Simulation summary

formula & symmetry & case & method & result \\
\hline
AcLaTl2Se2S2 & P2/m & +0.75% shear strain between [010] and [100] & HSE12 & computed E_gap 2.78 eV \\
AlB2PAs2 & Imm2 & - & TASK & conduction-band effective mass 0.35 m_0 \\